Simulation summary

r2SCAN+rVV10 predicts that a pair of Cd_In and In_Cd antisite defects in rhombohedral CdInAsS (R3m) (charge: 0) has a formation energy of a pair of neighbouring anti-site defects of 0.66 eV.

DFT-r2SCAN predicts that a pair of Pb_Ti and Ti_Pb antisite defects in tetragonal lead titanium oxide (charge: 0) has a formation energy of a pair of neighbouring anti-site defects of 1.80 eV.